{"compound": "monoclinic K₈Sn₃SiO₁₂", "space_group": "Pm, no. 6", "method": "DFT-PBEsol", "calculated density [g/cc]": 3.711, "nearest-neighbor distance averaged over all atoms [Å]": 2.150, "a-axis length [Å]": 5.582, "lattice parameter b [Å]": 10.20, "c lattice constant [Å]": 6.988, "∠(a, c) of the conventional cell [°]": 90.25}
{"compound": "monoclinic Mg₃HgGe₂Se₈", "space_group": "C2, no. 5", "method": "DFT-PBE", "calculated density [g/cc]": 4.571, "nearest-neighbor distance averaged over all atoms [Å]": 2.473, "a-axis length [Å]": 8.155, "lattice parameter b [Å]": 11.47, "c lattice constant [Å]": 8.159, "∠(a, c) of the conventional cell [°]": 90.03}
{"compound": "monoclinic Be₂Ge₂AsP₃", "space_group": "Pm, no. 6", "method": "DFT-PBE", "calculated density [g/cc]": 3.710, "nearest-neighbor distance averaged over all atoms [Å]": 2.246, "a-axis length [Å]": 6.479, "lattice parameter b [Å]": 3.741, "c lattice constant [Å]": 6.485, "∠(a, c) of the conventional cell [°]": 109.5}
{"compound": "tetragonal AlBAs₂", "space_group": "P-4m2, no. 115", "method": "DFT-PBEsol", "calculated density [g/cc]": 4.320, "nearest-neighbor distance averaged over all atoms [Å]": 2.215, "average nearest-neighbor distance around B (CN = 4) [Å]": 2.151, "average nearest-neighbor distance around Al (CN = 4) [Å]": 2.407}
{"compound": "cubic Hf₄SiGe₃O₁₆", "space_group": "P-43m, no. 215", "method": "DFT-PBE", "calculated density [g/cc]": 3.355, "nearest-neighbor distance averaged over all atoms [Å]": 1.756, "a-axis length [Å]": 8.443, "average nearest-neighbor distance around Si (CN = 4) [Å]": 1.638, "average nearest-neighbor distance around Ge (CN = 4) [Å]": 1.749}
{"compound": "Te5S3", "space_group": "Pm-3m", "method": "DFT-PBE", "calculated density [g/cc]": 5.682, "nearest-neighbor distance averaged over all atoms [Å]": 2.993, "a-axis length [Å]": 5.987, "average nearest-neighbor distance around Te (CN = 6) [Å]": 2.993, "average nearest-neighbor distance around S (CN = 6) [Å]": 2.993}
{"compound": "trigonal Sc₃Ga₂B₄Al₃N₁₂", "space_group": "P3, no. 143", "method": "DFT (r2SCAN)", "calculated density [g/cc]": 3.991, "nearest-neighbor distance averaged over all atoms [Å]": 1.727, "a-axis length [Å]": 5.234, "c lattice constant [Å]": 9.935, "average nearest-neighbor distance around Ga (CN = 4) [Å]": 2.015, "average nearest-neighbor distance around B (CN = 4) [Å]": 1.680}
{"compound": "orthorhombic LaCuPt₄", "space_group": "Cmmm, no. 65", "method": "DFT (r2SCAN)", "calculated density [g/cc]": 15.09, "nearest-neighbor distance averaged over all atoms [Å]": 2.700, "a-axis length [Å]": 5.481, "lattice parameter b [Å]": 8.978, "c lattice constant [Å]": 4.397, "average nearest-neighbor distance around Cu (CN = 6) [Å]": 2.634}